When fluorine incorporated on the carbon sublattice neighboring vanadium incorporated on the silicon sublattice in 4H-carborundum (space group P63mc) (4H polytype, charge 0, spin 1, on the hexagonal site of Si and the quasi-cubic site of C, about Cs symmetry, nucleus: F with 1 Si at 1.65 Å and 1 V at 1.95 Å, part of the defect, 1.95 Å from the atom with the most spin) is calculated with r2SCAN on HSE06 geometries (remark: rough, as it's sensitive to the k-mesh; in a test radical the isotropic part was over 25% off the all-electron value), the isotropic ¹⁹F hyperfine coupling constant is 10.2 MHz and the ¹⁹F axial hyperfine parameter (A∥ − a_iso)/2 is 14.3 MHz.